compound & space group & functional & theoretical band gap [eV] \\
\hline
H$_{4}$La$_{3}$Mn$_{2}$Si$_{2}$ & I4/mmm, no. 139 & r2SCAN & 0.00 \\
Ba$_{3}$O$_{9}$Ta$_{2}$Zn & Immm, no. 71 & r2SCANh & 4.23 \\
CsI$_{4}$LiMg & I222, no. 23 & HSE06 & 5.03 \\
IrCuGe4 & I4/mcm & r2SCAN & 0.00 \\
TlVF6 & R-3 & an optimally tuned hybrid with spin-orbit coupling & 4.40 \\
Li$_{14}$O$_{13}$Si$_{3}$ & C2, no. 5 & HSE06 & 6.60 \\
CaV2O5 & Pmmn & r2SCAN+rVV10 & 1.13 \\
CaLiN & P6$_{3}$/mmc, no. 194 & r2SCAN & 2.28 \\